DFT results

Within DFT (PBEsol), Co1 P2 Sr1 V1 (#119) (remark: without LO-TO splitting) is found to have a highest Γ-point phonon frequency of 427 cm⁻¹.
As4 Be1 Cd1 Sn2 (#82) was studied in PET-OMat-S+D3(BJ) (machine-learned potential) (remark: without LO-TO splitting), where its highest Γ-point phonon frequency equals 503 cm⁻¹.
La1 Mg2 Sn2 Zn2 (#166) was studied in MACE-MPA-0 (machine-learned potential) (remark: without LO-TO splitting), where its highest Γ-point phonon frequency equals 233 cm⁻¹.
Mg5 Sc3 (#139) was studied in DFT (PBEsol) (remark: without LO-TO splitting), where its highest Γ-point phonon frequency equals 265 cm⁻¹.
IrCo2NiGa4 (R-3m) was studied in DFT (PBEsol) (remark: without LO-TO splitting), where its highest Γ-point phonon frequency equals 229 cm⁻¹.
Within SevenNet-0 (machine-learned potential), Ba4 La1 Mg5 (#123) (remark: without LO-TO splitting) is found to have a highest Γ-point phonon frequency of 146 cm⁻¹.
Within DFT (PBEsol), Nb1 V5 W4 (#123) (remark: without LO-TO splitting) is found to have a highest Γ-point phonon frequency of 321 cm⁻¹.
C2 In1 Nb4 P1 (#187) was studied in DFT (PBEsol) (remark: without LO-TO splitting), where its highest Γ-point phonon frequency equals 635 cm⁻¹.
Within PET-OMat-S (machine-learned potential), LaNiCuGa (R3m) (remark: without LO-TO splitting) is found to have a highest Γ-point phonon frequency of 219 cm⁻¹.
In1 Se2 V1 (#187) was studied in PET-OMAD-S (machine-learned potential) (remark: without LO-TO splitting), where its highest Γ-point phonon frequency equals 375 cm⁻¹.
Pt2Pd8Sn (C2/m) was studied in DFT (PBEsol) (remark: without LO-TO splitting), where its highest Γ-point phonon frequency equals 209 cm⁻¹.
Ag2 In5 Sr1 (#71) was studied in PET-MAD-S 1.6 (machine-learned potential) (remark: without LO-TO splitting), where its highest Γ-point phonon frequency equals 164 cm⁻¹.
Co2 Ga2 Y1 (#139) was studied in r2SCAN meta-GGA (remark: without LO-TO splitting), where its highest Γ-point phonon frequency equals 303 cm⁻¹.
Within DFT (PBEsol), Pt5Ni4Cu (P4/mmm) (remark: without LO-TO splitting) is found to have a highest Γ-point phonon frequency of 250 cm⁻¹.
Within MACE-MPA-0 (machine-learned potential), Ir5 Rh4 (#71) (remark: without LO-TO splitting) is found to have a highest Γ-point phonon frequency of 210 cm⁻¹.
Within DFT (PBEsol), TiTa2NbC4 (P4/mmm) (remark: without LO-TO splitting) is found to have a highest Γ-point phonon frequency of 690 cm⁻¹.